{"formula": "ZnGeN2 (zinc germanium nitride)", "sg": "R-3m, No. 166", "xc": "LDA", "formation energy [eV atom⁻¹]": -0.1}